Calculations on GeSi₅ [Cm, monoclinic] ((001) biaxial strain, ε = +2.4%) with GFN1-xTB (tight binding) yield a strain energy per atom of 12.16 meV/atom and a mean in-plane stress σ∥ (positive = tensile) of 3.237 GPa.
With DFT-LDA, we obtain for a two-dimensional crystal of TiSn₂S₆ (in-plane εxx = εyy = -0.75%) a strain energy per atom of 1.310 meV/atom and an avg. in-plane σ2D (tension > 0) of -0.714 N/m.
With PET-OMat-S (machine-learned potential), we obtain for Mg₂ZnO₃ [P3̄m1, trigonal] (+3% (0001) biaxial strain, out-of-plane dimension fixed) a strain energy per atom of 19.91 meV/atom and a mean in-plane stress σ∥ (positive = tensile) of 10.25 GPa.
With SevenNet-l3i5 (machine-learned potential), we obtain for W₂MoGeSi₅ [Cm, monoclinic] (uniaxial strain ∥ [010]: -2%) a strain energy per atom of 5.364 meV/atom and an axial stress under uniaxial loading (tensile positive) of -6.207 GPa.